Q: What does PBEsol give for HfFeRhIn (space group F-43m) (on the lattice of HfFeRhAl)?
A: The electronic DOS in a window of about ±0.2 eV centered on the Fermi energy is 0.170 states/eV per atom, the average Fermi velocity is 3.195 10⁵ m/s, the shear modulus (VRH average) is 125.2 GPa, the polycrystalline Young's modulus (Hill) is 327.6 GPa, the elastic constant C11 is 420.0 GPa and the elastic constant C12 is 216.1 GPa.

Q: What does rMS-RPBEl give for Cd2 Se1 Sn3 Te4 (space group R3m)?
A: The electronic DOS in a window of about ±0.2 eV centered on the Fermi energy is 0.091 states/eV per atom.

Q: What does HISS give for Cs1 Se2 Sm1 (space group R-3m)?
A: The electronic DOS in a window of about ±0.2 eV centered on the Fermi energy is 0.621 states/eV per atom, the spin polarisation in the vicinity of the Fermi level is 99.90 % and the largest local spin magnetic moment μ_spin is 5.438 μB.

Experimentally, UAs (NaCl type, Fm-3m) has an ordered moment of 2.2 μB (for U, low-temperature f1A magnetic phase, neutron diffraction).
Task: estimate the HSE03 result for uranium arsenide (space group Pm-3m).
Answer: electronic DOS in a window of about ±0.2 eV centered on the Fermi energy 0.549 states/eV per atom, spin polarisation in the vicinity of the Fermi level 81.95 % and largest local spin magnetic moment μ_spin 2.523 μB

Q: What does r²SCAN give for In1 Y1 Zn1 (space group C2/m)?
A: The electronic DOS in a window of about ±0.2 eV centered on the Fermi energy is 0.637 states/eV per atom.

Task: estimate the PBEsol result for ordered Ta0.5Nb0.5Pd3 (space group P-6m2) ((11-20)-plane biaxial strain: +1%).
Answer: electronic DOS in a window of about ±0.2 eV centered on the Fermi energy 0.517 states/eV per atom, energy relative to the unstrained structure 3.793 meV per atom and mean in-plane stress (negative in compression) 4.035 GPa

Q: What does HSE06 give for L12 TiPd3 (space group Pm-3m) (-1% biaxial strain in the (111) plane)?
A: The electronic DOS in a window of about ±0.2 eV centered on the Fermi energy is 0.248 states/eV per atom and the average Fermi velocity is 4.064 10⁵ m/s.

Q: What does WC give for Co3 Ge2 Si1 (space group P-3m1)?
A: The electronic DOS in a window of about ±0.2 eV centered on the Fermi energy is 0.893 states/eV per atom, the spin polarisation in the vicinity of the Fermi level is -55.65 % and the largest local spin magnetic moment μ_spin is 0.585 μB.

Task: estimate the r²SCAN result for Nb3 Ni2 (space group P6_3/mmc).
Answer: electronic DOS in a window of about ±0.2 eV centered on the Fermi energy 1.105 states/eV per atom

Task: estimate the HSE06 result for Ga1 Ge1 Pt6 (space group I-42m) ((001)-plane biaxial strain: -1.6%).
Answer: electronic DOS in a window of about ±0.2 eV centered on the Fermi energy 0.426 states/eV per atom, energy relative to the unstrained structure 5.487 meV per atom and mean in-plane stress (negative in compression) -3.720 GPa

Task: estimate the r²SCAN result for Ba4PtNi (space group C2/m) (on the lattice of Ba4PtPd).
Answer: electronic DOS in a window of about ±0.2 eV centered on the Fermi energy 0.519 states/eV per atom

Q: What does LDA give for HfSn2Se6 (space group R-3) (+2% biaxial strain in the (0001) plane, other dimensions held)?
A: The electronic DOS in a window of about ±0.2 eV centered on the Fermi energy is 0.179 states/eV per atom.